Calculated properties

| Formula | Space group | System | Method | DOS within ~0.4 eV of E_F [states/eV per atom] |
|---|---|---|---|---|
| tetragonal LaNb2Al4 | I4/mmm, #139 | - | DFT (PBEsol) | 0.699 |
| orthorhombic Sr2Ir3AgGe4 | C222, #21 | - | DFT (PBEsol) | 0.581 |
| monoclinic Ta6WC7 | C2/m, #12 | - | DFT (r2SCAN) | 0.334 |
| NbIr3 | Pm-3m | Ti substituting for Ir, 1 in 24 | HISS | 0.255 |